DFT results

InGaZnO$_{4}$ in the amorphous state, O atom (bonded to 2 Ga and 1 Zn at 1.84 to 1.92 Å), defect-free, quenched sample 4 by HSE06 on r2SCAN geometries (remark: such values missed their lab check; a learned potential made the glass) → ¹⁷O QCC (C_Q) 4.79 MHz
amorphous In-Ga-Zn oxide (In:Ga:Zn = 2:1:1), O atom (bonded to 3 In; 3.03 Å from the defect) at an O vacancy holding one H (charge +1; as H on metal; the missing O was bonded to 3 In and 1 Ga; nearest metals In at 2.0 Å, Ga at 2.0 Å, In at 2.7 Å, In at 3.3 Å and Ga at 3.6 Å) by HSE06 on r2SCAN geometries (remark: such values missed their lab check; a learned potential made the glass) → ¹⁷O QCC (C_Q) 5.60 MHz
amorphous In-Ga-Zn oxide (In:Ga:Zn = 1:1:2), O atom (bonded to 2 In and 2 Zn; 3.41 Å from the defect) at an O vacancy (charge 0; the missing O was bonded to 2 In and 2 Zn; nearest metals Zn at 1.7 Å, In at 2.0 Å, In at 2.1 Å, Zn at 2.4 Å and In at 3.2 Å) by LAK on r2SCAN geometries (remark: such values missed their lab check; a learned potential made the glass) → ¹⁷O QCC (C_Q) -3.19 MHz
amorphous indium gallium zinc oxide with an atomic ratio of In:Ga:Zn = 2:2:1, O atom (neighbours Ga at 1.82 Å (which has 4 O), Ga at 1.88 Å (6 O), Ga at 2.07 Å (5 O); 2.54 Å from the defect) at interstitial H (charge -1; as H on metal; nearest metals Ga at 1.8 Å, In at 2.0 Å, In at 2.7 Å, In at 3.0 Å and Ga at 3.0 Å) by LAK on r2SCAN geometries (remark: such values missed their lab check; a learned potential made the glass; usually not the lowest form at this charge) → ¹⁷O QCC (C_Q) 4.95 MHz, EFG asymmetry parameter η 0.26
amorphous indium gallium zinc oxide with an atomic ratio of In:Ga:Zn = 10:1:1, O atom (bonded to 3 In; 3.45 Å from the defect) at interstitial H (charge -1; as H on metal; nearest metals In at 1.8 Å, In at 1.9 Å, Ga at 3.1 Å, Ga at 3.3 Å and In at 3.3 Å) by HSE06 on r2SCAN geometries (remark: such values missed their lab check; a learned potential made the glass; usually not the lowest form at this charge; includes a lasting rearrangement of the glass) → ¹⁷O QCC (C_Q) 2.79 MHz
amorphous In-Ga-Zn oxide (In:Ga:Zn = 3:1:2), O atom (bonded to 2 Ga and 1 Zn; 4.00 Å from the defect) at interstitial H (charge +1; as a hydroxyl; nearest metals Zn at 2.2 Å, Ga at 2.5 Å, Ga at 2.8 Å, Zn at 2.8 Å and In at 3.0 Å) by HSE06 on r2SCAN geometries (remark: such values missed their lab check; a learned potential made the glass) → ¹⁷O QCC (C_Q) 4.82 MHz
amorphous Ga-Zn oxide (Ga:Zn = 2:1), O atom (bonded to 2 Ga and 1 Zn; 2.96 Å from the defect) at an O vacancy (charge +2; the missing O was bonded to 3 Ga; nearest metals Ga at 2.2 Å, Ga at 2.2 Å, Ga at 2.8 Å, Ga at 3.3 Å and Zn at 3.4 Å) by LAK on r2SCAN geometries (remark: such values missed their lab check; a learned potential made the glass; includes a lasting rearrangement of the glass; the sign means little, as η is near 1) → ¹⁷O QCC (C_Q) 4.00 MHz
Ga$_{2}$O$_{3}$ in the amorphous state, O atom (bonded to 3 Ga; 2.79 Å from the defect) at interstitial H (charge -1; as H on metal; nearest metals Ga at 1.6 Å, Ga at 2.0 Å, Ga at 2.7 Å, Ga at 2.8 Å and Ga at 3.2 Å) by LAK on r2SCAN geometries (remark: such values missed their lab check; a learned potential made the glass; usually not the lowest form at this charge) → ¹⁷O QCC (C_Q) 6.67 MHz
amorphous indium gallium zinc oxide with an atomic ratio of In:Ga:Zn = 2:1:2, O atom (bonded to 2 Ga and 2 Zn; 2.90 Å from the defect) at an O vacancy holding one H (charge +1; as H on metal; the missing O was bonded to 3 In and 1 Ga; nearest metals Ga at 1.8 Å, In at 2.4 Å, In at 2.5 Å, In at 2.5 Å and Ga at 3.6 Å) by HSE06 on r2SCAN geometries (remark: such values missed their lab check; a learned potential made the glass) → ¹⁷O QCC (C_Q) 2.63 MHz
amorphous In-Zn-O with In:Zn = 2:1, O atom (bonded to 4 In; 4.00 Å from the defect) at interstitial H (charge -1; as a hydroxyl; nearest metals In at 2.6 Å, Zn at 2.7 Å, In at 2.7 Å, In at 2.7 Å and Zn at 2.8 Å) by HSE06 on r2SCAN geometries (remark: such values missed their lab check; a learned potential made the glass; it may ionize in a larger cell; metals trap two of the electrons, and in HSE06 such forms are almost never as stable as charge +1) → ¹⁷O QCC (C_Q) -2.47 MHz
amorphous indium gallium zinc oxide with an atomic ratio of In:Ga:Zn = 1:1:4, O atom (bonded to 1 In and 3 Zn; 2.70 Å from the defect) at interstitial H (charge -1; as a hydroxyl; nearest metals Zn at 2.5 Å, In at 2.5 Å, Zn at 2.6 Å, Zn at 2.6 Å and In at 2.7 Å) by LAK on r2SCAN geometries (remark: such values missed their lab check; a learned potential made the glass; it may ionize in a larger cell; metals trap two of the electrons, and in HSE06 such forms are almost never as stable as charge +1; includes a lasting rearrangement of the glass) → ¹⁷O QCC (C_Q) -1.61 MHz
amorphous In-Ga-Zn oxide (In:Ga:Zn = 1:3:2), O atom (bonded to 1 Ga and 2 Zn at 1.79 to 1.94 Å) (the higher in coupling of 2 such), defect-free, quenched sample 2 by HSE06 on r2SCAN geometries (remark: such values missed their lab check; a learned potential made the glass) → ¹⁷O QCC (C_Q) 4.73 MHz
amorphous indium gallium zinc oxide with an atomic ratio of In:Ga:Zn = 5:1:6, O atom (bonded to 2 In and 2 Zn at 1.95 to 2.40 Å), defect-free, quenched sample 1 by DFT (r2SCAN) (remark: such values missed their lab check; a learned potential made the glass) → ¹⁷O QCC (C_Q) 4.19 MHz, EFG asymmetry parameter η 0.64
amorphous In-Ga-O with In:Ga = 1:1, O atom (bonded to 1 In and 2 Ga; 2.81 Å from the defect) at an O vacancy holding one H (charge -1; as H on metal; the missing O was bonded to 1 In and 2 Ga; nearest metals Ga at 1.9 Å, Ga at 2.1 Å, In at 2.2 Å, In at 3.5 Å and Ga at 3.7 Å) by LAK on r2SCAN geometries (remark: such values missed their lab check; a learned potential made the glass; metals trap two of the electrons, and in HSE06 such forms are almost never as stable as charge +1) → ¹⁷O QCC (C_Q) 4.80 MHz
amorphous In-Ga oxide (In:Ga = 1:2), O atom (bonded to 3 Ga at 1.83 to 2.01 Å), defect-free, quenched sample 2 by LAK on r2SCAN geometries (remark: such values missed their lab check; a learned potential made the glass) → ¹⁷O QCC (C_Q) 4.86 MHz
amorphous In-Zn-O with In:Zn = 1:2, O atom (bonded to 2 In and 1 Zn at 1.90 to 2.17 Å), defect-free, quenched sample 2 by DFT (r2SCAN) (remark: such values missed their lab check; a learned potential made the glass) → ¹⁷O QCC (C_Q) 4.51 MHz, EFG asymmetry parameter η 0.26
amorphous In-Ga-O with In:Ga = 3:1, O atom (bonded to 3 In and 1 Ga at 1.82 to 2.48 Å), defect-free, quenched sample 4 by LAK on r2SCAN geometries (remark: such values missed their lab check; a learned potential made the glass) → ¹⁷O QCC (C_Q) -3.23 MHz
amorphous indium gallium zinc oxide with an atomic ratio of In:Ga:Zn = 4:2:3, O atom (bonded to 1 In, 1 Ga and 1 Zn; to 2 In, 1 Ga and 1 Zn without the defect; 3.19 Å from the defect) at an O vacancy (charge +2; the missing O was bonded to 2 In and 2 Zn; nearest metals Zn at 2.3 Å, In at 2.5 Å, Zn at 2.6 Å, In at 3.1 Å and In at 3.3 Å) by LAK on r2SCAN geometries (remark: such values missed their lab check; a learned potential made the glass) → ¹⁷O QCC (C_Q) 5.10 MHz
amorphous indium gallium zinc oxide with an atomic ratio of In:Ga:Zn = 1:4:1, O atom (bonded to 1 In and 2 Ga; 2.63 Å from the defect) at an O vacancy holding two H (charge +2; as one H on metal and a hydroxyl; the missing O was bonded to 1 In and 2 Ga; nearest metals Ga at 1.6 Å, Ga at 2.0 Å, In at 2.6 Å, Ga at 3.2 Å and Ga at 3.3 Å) by HSE06 on r2SCAN geometries (remark: such values missed their lab check; a learned potential made the glass) → ¹⁷O QCC (C_Q) 5.63 MHz
amorphous indium gallium zinc oxide with an atomic ratio of In:Ga:Zn = 4:1:1, O atom (bonded to 3 In and 1 Zn; to 2 In and 1 Zn without the defect; 3.87 Å from the defect) at an O vacancy holding two H (charge +2; as one H on metal and a hydroxyl; the missing O was bonded to 3 In and 1 Zn; nearest metals Zn at 1.9 Å, In at 2.1 Å, In at 2.2 Å, In at 2.4 Å and In at 3.6 Å) by LAK on r2SCAN geometries (remark: such values missed their lab check; a learned potential made the glass) → ¹⁷O QCC (C_Q) -1.65 MHz
amorphous In-Zn-O with In:Zn = 1:3, O atom (bonded to 1 In and 3 Zn; 2.99 Å from the defect) at interstitial H (charge +1; as a hydroxyl; nearest metals Zn at 2.4 Å, Zn at 2.5 Å, Zn at 2.6 Å, In at 2.7 Å and Zn at 2.8 Å) by LAK on r2SCAN geometries (remark: such values missed their lab check; a learned potential made the glass; includes a lasting rearrangement of the glass) → ¹⁷O QCC (C_Q) -3.02 MHz
amorphous Ga-Zn-O with Ga:Zn = 1:1, O atom (neighbours Ga at 1.85 Å (which has 4 O), Ga at 1.87 Å (3 O), Zn at 1.95 Å (4 O); 1.81 Å from the defect) at an O vacancy holding one H (charge -1; as H on metal; the missing O was bonded to 2 Ga and 1 Zn; nearest metals Ga at 1.9 Å, Zn at 1.9 Å, Ga at 2.4 Å, Zn at 3.2 Å and Ga at 3.3 Å) by LAK on r2SCAN geometries (remark: such values missed their lab check; a learned potential made the glass; metals trap two of the electrons, and in HSE06 such forms are almost never as stable as charge +1) → ¹⁷O QCC (C_Q) 4.90 MHz, EFG asymmetry parameter η 0.35
amorphous In-Zn-O with In:Zn = 5:1, O atom (bonded to 4 In at 2.11 to 2.41 Å), defect-free, quenched sample 1 by HSE06 on r2SCAN geometries (remark: such values missed their lab check; a learned potential made the glass) → ¹⁷O QCC (C_Q) 3.06 MHz
amorphous In-Zn oxide (In:Zn = 1:1), O atom (bonded to 1 In and 2 Zn at 1.90 to 2.08 Å), defect-free, quenched sample 4 by DFT (r2SCAN) (remark: such values missed their lab check; a learned potential made the glass) → ¹⁷O QCC (C_Q) 4.20 MHz, EFG asymmetry parameter η 0.50